Q: What does vdW-DF-C09 give for the (001) surface of ZrNiSi (space group I4/mmm) (19.4 Å film) (remark: doubtful: it includes the strain energy of another functional's geometry)?
A: The surface energy is 2.27 J m⁻².

Q: What does r²SCAN give for a (100)-oriented tetragonal AuPdSrSi2 surface (space group I-4m2, no. 119) (8.7-Å-thick slab)?
A: The surface energy is 1.01 J m⁻².

Q: What does PET-MAD-S 1.6 (machine-learned potential) give for a (11-20)-oriented rhombohedral GaIn3N4 surface (space group R-3m, no. 166) (4.8-Å-thick slab)?
A: The surface energy is 1.86 J m⁻².

Task: estimate the GGA-PBEsol result for a (100)-oriented tetragonal VAg2KO4 surface (space group I-42m, no. 121) (5.8-Å-thick slab).
Answer: surface energy 0.33 J m⁻²

Q: What does MACE-MPA-0 (machine-learned potential) give for a (110)-oriented orthorhombic AlIn2P3 surface (space group Cmc21, no. 36) (4.0-Å-thick slab)?
A: The surface energy is 0.50 J m⁻².

Task: estimate the TM result for a (110)-oriented surface of cubic lead diselenide (PbSe2) (space group Pa-3, no. 205) (5.1-Å-thick slab) (remark: doubtful: it includes the strain energy of another functional's geometry).
Answer: surface energy 0.29 J m⁻²

Task: estimate the HSE result for a (110)-oriented tetragonal InPd2Mg3 surface (space group P4/mmm, no. 123) (6.6-Å-thick slab) (remark: doubtful: it includes the strain energy of another functional's geometry).
Answer: surface energy 0.94 J m⁻²

Q: What does HSE give for the (100) surface of CaFeO2Cl (space group C2/m) (9.4 Å film) (remark: not the ground state; doubtful: it includes the strain energy of another functional's geometry)?
A: The surface energy is 0.81 J m⁻².